DFT results

| compound | space group | case | functional | remark | computed band gap [eV] | observed |
|---|---|---|---|---|---|---|
| Sr3AsIBr2 | P4/mmm, tetragonal | - | DFT-HSE06 | - | 2.0 | - |
| tetragonal VMnAs (vanadium manganese arsenide) | P4/nmm | - | N12 | - | 0.0 | - |
| monoclinic selenium (Se) | P2<sub>1</sub> | - | HISS | - | 1.3 | Se (P3121): band gap 1.79 eV |
| orthorhombic IrSbTe | Pmn2<sub>1</sub> | - | DFT-PBEsol | - | 0.0 | - |
| tetragonal TiNbN (titanium niobium nitride) | P4/nmm | - | HSEsol | - | 0.0 | - |
| trigonal Pb<sub>2</sub>SSe<sub>2</sub>Te | P3m1 | - | DFT-HSE06 | - | 0.0 | - |
| HgMoO4 | C2/c | +2.4% uniaxial strain along [100] | DFT-HSE06 | - | 3.4 | - |
| orthorhombic YTeBr | Pmmn | biaxial ε<sub>∥</sub> = -1%, (001) plane | GW (G₀W₀@HSE06) | - | 2.5 | - |
| Ra4As3PH4 | R3m | - | DSH | - | 2.0 | - |
| trigonal BaV<sub>2</sub>F<sub>6</sub> (barium vanadium fluoride) | P-31m | - | DFT-HSE06 | not the ground state | 3.1 | - |
| CaAg2SiS4 | I222 | - | HISS | - | 2.0 | - |
| Sn6Si3Ge | R3m | at 3 GPa | DFT (LDA) | - | 0.0 | - |
| CdI2-type silicon disulfide | - | - | HSE06+D3 | - | 2.3 | - |
| Ir3In | I4/mmm | - | rev-vdW-DF2 | - | 0.0 | - |
| orthorhombic Sc<sub>4</sub>As<sub>3</sub>Te | Cmmm | - | DFT-HSE06 | - | 0.0 | - |
| tetragonal Cs<sub>2</sub>HgSiSe<sub>4</sub> | I-42m | - | DFT-PBEsol | - | 1.9 | - |